Simulation summary

| crystal | functional | calculated energy band gap [eV] |
|---|---|---|
| α-sodium aluminate | GW (G0W0@PBE) | 7.3 |